Calculations on a Ru atom (bonded to 10 C) of intact adsorbed RuCp2 on (-111)-oriented monoclinic HfO2 after surface hydroxylation (2.3 × 10¹⁴ terminal and 2.3 × 10¹⁴ bridging OH groups/cm²) (surface coverage 0.76 nm⁻²) with r2SCAN+rVV10 yield a shortest Ru–C bond length of 2.17 Å, a max. Ru-C bond distance of 2.19 Å and a height above the topmost non-hydrogen atom of the adsorbate-free surface of 3.2 Å.
With r2SCAN+rVV10, we obtain for a Ru atom (bonded to 6 C, and to N of the surface) of intact adsorbed (benzene)(1,3-cyclohexadiene)ruthenium on bare, unpassivated (100) TiN (surface coverage 0.86 nm⁻²) (remark: partly dissociated, with a bond stretched by over 18%) a shortest Ru–C bond length of 2.15 Å, a max. Ru-C bond distance of 2.38 Å, a Ru–N bond length to the surface of 2.07 Å and a height above the topmost non-hydrogen atom of the adsorbate-free surface of 2.0 Å.
Calculations on a Ru atom (in C5H5Ru; bonded to 5 C, and to 4 Mo of the surface) of the adsorbed product of the step RuCp2 → Ru(C5H5)* + C5H5* on bare Mo(110) (coverage 0.89 per nm²) with r2SCAN+rVV10 (remark: the product may have lower forms) yield a shortest Ru–C bond length of 2.30 Å, a max. Ru-C bond distance of 2.34 Å, a minimum Ru–Mo bond distance to the substrate of 2.41 Å, a largest Ru(adsorbate)–Mo(surface) bond distance of 2.87 Å and a height above the topmost non-hydrogen atom of the adsorbate-free surface of 1.9 Å.
Calculations on a Ru atom (in C8H10O2Ru; bonded to 6 C, and to 2 Ru of the surface) of the adsorbed product of the step Ru(dmbd)(CO)3 → Ru(dmbd)(CO)2* + CO* (dmbd = 2,3-dimethylbutadiene) on Ru(0001)-(2×2) with 0.25 ML of O in hcp sites (surface coverage 0.99 nm⁻²) with r2SCAN+rVV10 (remark: the product may have lower forms) yield a shortest Ru–C bond length of 1.91 Å, a max. Ru-C bond distance of 2.23 Å, a shortest bond length Ru-Ru (to the surface) of 2.68 Å, a longest bond length Ru-Ru (to the surface) of 2.69 Å and a height above the topmost non-hydrogen atom of the adsorbate-free surface of 1.2 Å.
Calculations on a Ru atom (bonded to 10 C) of intact adsorbed Ru(EtCp)2 on clean monoclinic ZrO2(-111) slab (surface coverage 0.75 nm⁻²) with r2SCAN+rVV10 yield a shortest Ru–C bond length of 2.15 Å, a max. Ru-C bond distance of 2.21 Å and a height above the topmost non-hydrogen atom of the adsorbate-free surface of 3.5 Å.
With r2SCAN+rVV10, we obtain for a Ru atom (in a molecule with no bond to the surface; bonded to 7 C) of intact adsorbed tricarbonyl(1,3-cyclohexadiene)ruthenium on amorphous SiO2 with 4.1 OH groups/nm² (surface coverage 0.69 nm⁻²) (remark: one small patch, and a learned potential made the glass; the surface is metastable, as it has a lower form) a shortest Ru–C bond length of 1.86 Å, a max. Ru-C bond distance of 2.23 Å and a height above the topmost non-hydrogen atom of the adsorbate-free surface of 0.0 Å.
With r2SCAN+rVV10, we obtain for a Ru atom (in C5H5Ru; bonded to 5 C, and to 4 Cu of the surface) of the adsorbed product of the step RuCp2 → Ru(C5H5)* + C5H5* on pristine copper (111) substrate (surface coverage 1.14 nm⁻²) (remark: the product may have lower forms) a shortest Ru–C bond length of 2.16 Å, a max. Ru-C bond distance of 2.17 Å, a minimum Ru–Cu bond distance to the substrate of 2.35 Å, a largest Ru(adsorbate)–Cu(surface) bond distance of 3.05 Å and a height above the topmost non-hydrogen atom of the adsorbate-free surface of 1.9 Å.